First-principles data

formula, case, functional, remark, quadrupole coupling C_Q of ⁶⁷Zn [MHz]
a-InGaZnO4 (cooling rate 270 K/ps), "Zn atom (bonded to 4 O; 3.01 Å from the defect) at interstitial H (charge -1; as a hydroxyl; nearest metals Zn at 2.4 Å, Zn at 2.4 Å, In at 2.5 Å, Ga at 2.6 Å and In at 2.6 Å)", HSE06 on r2SCAN geometries, "such values missed their lab check; a learned potential made the glass; metals trap two of the electrons, and in HSE06 such forms are almost never as stable as charge +1", 25.8